Simulation summary

| Formula | Symmetry | System | Functional | Formation energy [eV] |
|---|---|---|---|---|
| MgZrN2 | I41/amd | neutral N vacancy, N-rich | DFT (r2SCAN) | 3.27 |
| ZnNi4U | F-43m | Vac_Zn^{0} center, μ_Zn at the Zn-rich limit | DFT (r2SCAN) | 1.21 |
| Sr2Ca2In2N | I41/amd | neutral N vacancy, N-rich | DFT (r2SCAN) | 2.73 |
| MoTi4N4 | I4/m | Vac_N^{0} center, μ_N at the N-rich limit | DFT (r2SCAN) | 3.48 |
| NaGe2N3 | Cmc21 | Vac_N^{0} center, μ_N at the N-rich limit | DFT (r2SCAN) | 2.06 |
| Zn8Ir3 | C2/m | Vac_Zn^{0} center, μ_Zn at the Zn-rich limit | DFT (r2SCAN) | 0.74 |
| Ti16C5N3 | Cm | neutral N vacancy, N-rich | DFT (r2SCAN) | 4.74 |
| cubic calcium metasilicate perovskite | Pm-3m | Vac_Si^{0} center, μ_Si at the Si-rich limit | DFT (r2SCAN) | 12.60 |
| GaZnAgS3 | I-42d | Vac_Ag^{0} center, μ_Ag at the Ag-rich limit | r2SCAN+rVV10 | 1.02 |
| Ti3Bi2La2O12 | Pc | Vac_O^{0} center, μ_O at the O-rich limit | DFT (r2SCAN) | 3.87 |
| Y3ScO6 | R-3 | neutral Sc vacancy, Sc-rich | DFT (r2SCAN) | 14.25 |
| chalcopyrite copper gallium diselenide | I-42d | Vac_Cu^{0} center, μ_Cu at the Cu-rich limit | DFT (r2SCAN) | 0.20 |
| Ti3ScN4 | R-3m | Vac_N^{0} center, μ_N at the N-rich limit | DFT (r2SCAN) | 3.09 |
| TlPm4Te3 | Cmmm | neutral Tl vacancy, Tl-rich | r2SCAN+rVV10 | 2.13 |
| o-MAX AlMo2TiC2 | - | Vac_C^{0} center, μ_C at the C-rich limit | DFT (r2SCAN) | 1.18 |
| HfY2N3 | Immm | Vac_N^{0} center, μ_N at the N-rich limit | DFT (r2SCAN) | 4.33 |